Computed values

With r²SCAN+rVV10, we obtain for thallium lithium manganese hydride (Tl2LiMnH6) (P-3m1) (same cell size and shape as Cs2LiMnH6) a density of electronic states g(E) within roughly 0.2 eV on either side of the Fermi level of 0.252 states/eV per atom, a spin polarization near the Fermi level of -74.01 %, a maximum site-projected spin moment of 1.861 Bohr magnetons and an orbital moment m_orb of the most strongly magnetic element of -0.011 Bohr magnetons. With optB88-vdW, we obtain for Ni6ZnSn intermetallic (P-6m2) a density of electronic states g(E) within roughly 0.2 eV on either side of the Fermi level of 1.110 states/eV per atom, a spin polarization near the Fermi level of -37.34 % and a maximum site-projected spin moment of 0.174 Bohr magnetons. With BEEF-vdW, we obtain for Co6PtNi intermetallic (C2/m) a density of electronic states g(E) within roughly 0.2 eV on either side of the Fermi level of 1.039 states/eV per atom, a spin polarization near the Fermi level of -72.37 % and a maximum site-projected spin moment of 1.712 Bohr magnetons. Calculations on barium strontium ruthenium oxide (BaSrRu2O6) (Imm2) (+1.5% strain along [001], no Poisson relaxation) with DFT-r2SCAN yield a density of electronic states g(E) within roughly 0.2 eV on either side of the Fermi level of 0.261 states/eV per atom, a spin polarization near the Fermi level of -78.98 %, a maximum site-projected spin moment of 1.418 Bohr magnetons, a strain energy of 2.353 meV per atom and a longitudinal stress in uniaxial tension (+) or compression (−) of 4.380 GPa. With DFT-r2SCAN, we obtain for V3Nb5 (P4/mmm) a density of electronic states g(E) within roughly 0.2 eV on either side of the Fermi level of 1.603 states/eV per atom. With DFT-r2SCAN, we obtain for Ni8Li intermetallic (I4/mmm) a density of electronic states g(E) within roughly 0.2 eV on either side of the Fermi level of 1.148 states/eV per atom, a spin polarization near the Fermi level of -75.54 %, a polycrystalline shear modulus in the Voigt-Reuss-Hill approximation of 90.08 GPa, a Hill Young's modulus EH of 230.5 GPa, a C11 of 320.1 GPa and a C12 of 63.59 GPa. With DFT-PBEsol, we obtain for γ-titanium aluminide (+1.5% [110]/[001] shear strain) a density of electronic states g(E) within roughly 0.2 eV on either side of the Fermi level of 0.914 states/eV per atom, a mean Fermi speed of 3.663 10⁵ m/s, a strain energy of 1.335 meV per atom and a shear stress of 1.804 GPa. With M06-SX, we obtain for hafnium niobium molybdenum carbide (HfNb2MoC4) (C2/m) (uniaxially strained by +1.5% along [001]) a density of electronic states g(E) within roughly 0.2 eV on either side of the Fermi level of 0.254 states/eV per atom. Calculations on TiRh2Al5 intermetallic (Cm) (uniaxially strained by +1.6% along [001]) with mBEEF yield a density of electronic states g(E) within roughly 0.2 eV on either side of the Fermi level of 0.485 states/eV per atom. Calculations on UAsTe (P4/nmm) with DFT-HSE06 (remark: doubtful: the cells may be in different spin or electronic states, so their differences needn't come from the stated change) yield a density of electronic states g(E) within roughly 0.2 eV on either side of the Fermi level of 0.406 states/eV per atom, a spin polarization near the Fermi level of 62.97 % and a maximum site-projected spin moment of 2.539 Bohr magnetons. As measured, UAsTe (I4/mmm) has an ordered moment of 1.29 μB (for U, neutron diffraction). Calculations on cesium platinum oxide (Cs4PtO4) (C2/m) ((001) in-plane biaxial strain of +3%, no out-of-plane cell relaxation) with DFT-PBEsol yield a density of electronic states g(E) within roughly 0.2 eV on either side of the Fermi level of 1.342 states/eV per atom, a strain energy of 9.057 meV per atom and an average of the two in-plane principal stresses (tension taken as positive) of 1.939 GPa. With DFT-r2SCAN, we obtain for calcium technetium fluoride (CaTcF6) (Fm-3m) (remark: doubtful: the average over energy may be far from the value at the Fermi level itself, and can even change the other way) a density of electronic states g(E) within roughly 0.2 eV on either side of the Fermi level of 1.928 states/eV per atom. With TM, we obtain for cobalt monoboride (Pnma) (+1.5% (100) biaxial strain) a density of electronic states g(E) within roughly 0.2 eV on either side of the Fermi level of 0.190 states/eV per atom, a strain energy of 5.239 meV per atom and an average of the two in-plane principal stresses (tension taken as positive) of 7.717 GPa. Calculations on Fe2Pt5Ni3 intermetallic (C2/m) with DFT-r2SCAN yield a density of electronic states g(E) within roughly 0.2 eV on either side of the Fermi level of 0.723 states/eV per atom, a spin polarization near the Fermi level of -53.68 % and a maximum site-projected spin moment of 3.245 Bohr magnetons. With LAK, we obtain for nickel copper nitride (Ni7CuN2) (P4/mmm) (same cell size and shape as Mn7CuN2) a density of electronic states g(E) within roughly 0.2 eV on either side of the Fermi level of 1.087 states/eV per atom, a spin polarization near the Fermi level of -75.56 % and a maximum site-projected spin moment of 1.046 Bohr magnetons. With BLYP, we obtain for Zr3Ru2Si4 (C2/m) a density of electronic states g(E) within roughly 0.2 eV on either side of the Fermi level of 0.497 states/eV per atom. With DFT-r2SCAN, we obtain for CrPt5 intermetallic (P4/mmm) (-1% (001) biaxial strain) a density of electronic states g(E) within roughly 0.2 eV on either side of the Fermi level of 1.087 states/eV per atom, a spin polarization near the Fermi level of 39.70 % and a maximum site-projected spin moment of 2.888 Bohr magnetons. With rSCAN, we obtain for titanium tungsten tantalum carbide (TiW2TaC4) (P2/m) a density of electronic states g(E) within roughly 0.2 eV on either side of the Fermi level of 0.341 states/eV per atom. With DFT-r2SCAN, we obtain for NiCuPTe2 (Cmc21) a density of electronic states g(E) within roughly 0.2 eV on either side of the Fermi level of 0.442 states/eV per atom. Calculations on rutile niobium dioxide with DFT-r2SCAN yield a density of electronic states g(E) within roughly 0.2 eV on either side of the Fermi level of 0.468 states/eV per atom and an energy relative to the I41/a phase of 51.14 meV per atom. Calculations on Mg2TlAl2 (P2/m) with DFT (LDA) (remark: doubtful) yield a density of electronic states g(E) within roughly 0.2 eV on either side of the Fermi level of 0.346 states/eV per atom. Calculations on TaNbRuCo3 intermetallic (R3m) with DFT-PBEsol yield a density of electronic states g(E) within roughly 0.2 eV on either side of the Fermi level of 1.473 states/eV per atom, a spin polarization near the Fermi level of -1.67 % and a maximum site-projected spin moment of 0.155 Bohr magnetons. With DFT-r2SCAN, we obtain for CuAs2PtO6 (R3) a density of electronic states g(E) within roughly 0.2 eV on either side of the Fermi level of 0.338 states/eV per atom, a spin polarization near the Fermi level of -99.00 % and a maximum site-projected spin moment of 0.602 Bohr magnetons. With r²SCAN-L, we obtain for Y2PdAg intermetallic (Fm-3m) a density of electronic states g(E) within roughly 0.2 eV on either side of the Fermi level of 0.722 states/eV per atom and a mean Fermi speed of 5.280 10⁵ m/s. With DFT-PBEsol, we obtain for Co2Ir6Ni intermetallic (Fmmm) a density of electronic states g(E) within roughly 0.2 eV on either side of the Fermi level of 1.126 states/eV per atom, a spin polarization near the Fermi level of -3.61 % and a maximum site-projected spin moment of 1.190 Bohr magnetons. Calculations on Y3Pd2Mg (P4/mmm) (on the lattice of Y3Pd2Al) with r²SCAN+rVV10 yield a density of electronic states g(E) within roughly 0.2 eV on either side of the Fermi level of 0.653 states/eV per atom. Calculations on MgSc3Ni2 (P4/mmm) with TM yield a density of electronic states g(E) within roughly 0.2 eV on either side of the Fermi level of 0.772 states/eV per atom. Calculations on VNi7 intermetallic (I4/mmm) with DFT-r2SCAN yield a density of electronic states g(E) within roughly 0.2 eV on either side of the Fermi level of 1.205 states/eV per atom. Calculations on PtCo3Al4 (P4/mmm) with MS-B86bl yield a density of electronic states g(E) within roughly 0.2 eV on either side of the Fermi level of 0.280 states/eV per atom. Calculations on molybdenum antimonide (Mo3Sb) (Pm-3n) (+2% (001) biaxial strain) with SCAN yield a density of electronic states g(E) within roughly 0.2 eV on either side of the Fermi level of 0.670 states/eV per atom. Calculations on BaBiSeS (R3m) with TPSS yield a density of electronic states g(E) within roughly 0.2 eV on either side of the Fermi level of 0.467 states/eV per atom and a mean Fermi speed of 4.056 10⁵ m/s. Calculations on RuSi (Pmmn) with LAK yield a density of electronic states g(E) within roughly 0.2 eV on either side of the Fermi level of 0.430 states/eV per atom and a mean Fermi speed of 4.079 10⁵ m/s.